compound; symmetry; case; functional; remark; energy of substitution [eV]
CaMgSc4O8; R3m; Bi_Ca, 1 in 4; r2SCAN meta-GGA; -; 7.59
Rb2LiAsO4; Cmc21; F_O (site 3 of 3), 1 in 24; r2SCAN+rVV10; -; 0.17
La3Co2Ni4; C2/m; Ba_La (site 2 of 2), 1 in 9; HSE06 hybrid DFT; doubtful: the cell isn't fully relaxed; 1.54
anorpiment (diarsenic trisulfide); -; Sb_As (site 1 of 4), 1 in 16; DFT-LDA; doubtful: it includes the strain energy of another functional's geometry; -0.23
Ti3SnO8; P2; N substituting for O (site 2 of 4), 1 in 32; r2SCAN meta-GGA; -; 5.08
Ba2GeBi2; C2/m; Ca substituting for Ba (10-fold site), 1 in 12; r2SCAN meta-GGA; -; 0.85
Rb2CdGe; Cmcm; Sb_Ge, 1 in 8; PET-OMAD-S (machine-learned potential); -; -0.89
Cd5ZnSe5Te; Pmm2; Sb_Cd (site 5 of 5), 1 in 10; HSE06 hybrid DFT; doubtful: it includes the strain energy of another functional's geometry; 3.13
kesterite CZGS; -; Mn_Cu (site 1 of 2), 1 in 8; r2SCAN meta-GGA; -; 0.03
LiC2O2; C2/m; Si substituting for C (site 2 of 2), 1 in 20; r2SCAN+D4; doubtful: the cell isn't fully relaxed; -0.22
Ba3Zn2P4; C2/m; Ag_Zn, 1 in 8; r2SCAN+D3(BJ); doubtful: it includes the strain energy of another functional's geometry; 0.82
LN-type zinc tin trioxide; -; Ru_Zn, 1 in 8; PET-OMat-S (machine-learned potential); -; 2.79
Nb3Au2; I4/mmm; Sn_Au, 1 in 10; optB88-vdW; doubtful: it includes the strain energy of another functional's geometry; 0.85
rocksalt niobium(IV) carbide; -; Br_C, 1 in 16; r2SCAN meta-GGA; -; 3.27
Sr2Cu4ZnSi3; C222; Ge_Si (4-fold site), 1 in 9; PET-OMat-S (machine-learned potential); -; -0.14
Ca6As3O2; Fmmm; P_As (8-fold site), 1 in 9; GGA-PBEsol; -; -0.02
KMnF3; Pnma; Fe substituting for Mn, 1 in 8; r2SCAN+rVV10; "not the ground state; doubtful: it includes the strain energy of another functional's geometry"; 1.68
Fe4TiSi3; P4/mmm; Sn_Si (site 1 of 3), 1 in 12; PET-OMat-S (machine-learned potential); -; 2.82
VRh3; Pm-3m; In_V, 1 in 8; HSE06 hybrid DFT; doubtful: it includes the strain energy of another functional's geometry; 0.54
CdIn2SnO6; R3; Pb_In (site 1 of 2), 1 in 6; PET-MAD-S 1.6 (machine-learned potential); -; 2.50
magnesium ditantalate; P42/mnm; Cd_Ta, 1 in 8; r2SCAN meta-GGA; -; 12.61
6H-barium ruthenium trioxide; -; P_O (site 2 of 2), 1 in 18; r2SCAN+D3(BJ)-ATM; -; 4.49
fluorite calcium difluoride; -; Ti_Ca, 1 in 16; DFT-LDA; doubtful: it includes the strain energy of another functional's geometry; 4.29
Sr2Pd3GaGe4; C222; Ca_Sr, 1 in 6; HSE06 hybrid DFT; doubtful: it includes the strain energy of another functional's geometry; 0.11